{"formula": "rearranged form of bare monoclinic HfO2(001)", "case": "recoil ejection of Hf from the surface, Hf atom 0.92 Å below the topmost atom, with 5 Hf-O bonds to the surface, recoil along the outward surface normal, 1.06 nm² cell, 0 K", "xc": "r2SCAN molecular dynamics", "remark": "not checked against measurements; may be off, as the trajectory didn't conserve energy well", "outward kinetic energy left to the HfO2 once it has escaped (estimated after a recoil of 15.09 eV) [eV]": 0.81}